r2SCAN run on cuprite Cu₂O, interstitial Zn diffusion, net charge 0 finished: barrier to long-range migration in three dimensions = 0.69 eV
HSE06 run on SnIn₂ZnSb₄ (I4̄2m, tetragonal), (101) facet, top layer a half layer of Zn, then Sb, from the bulk band edges finished: VBM depth below vacuum = 4.69 eV